First-principles data

According to r2SCAN + SOC, AsBaFMg in P4/nmm, #129 has an undoped electrical conductivity over relaxation time along the a axis at 900 K of 7.9e-05 ×10¹⁸ per Ω m s and a conductivity-to-relaxation-time ratio (undoped, c direction, 900 K) of 2.4e-05 ×10¹⁸ per Ω m s.
According to r²SCAN, wurtzstannite copper zinc tin sulphide has a h⁺ polaron eff. mass of 0.78 m₀.